First-principles data

| compound | theory | surface energy per unit area [J m⁻²] | clearing threshold in Δμ [eV] | mean surface stress ⟨f⟩ [N/m] | separation from the nearest phase boundary [eV] | energy change upon segregation ΔE_seg [eV] |
|---|---|---|---|---|---|---|
| B impurity in strained Si(001) under As (ε = +4%, Δμ_As = 0 eV) | r2SCAN | 0.573 | -0.871 | 2.01 | 0.75 | 0.0559 |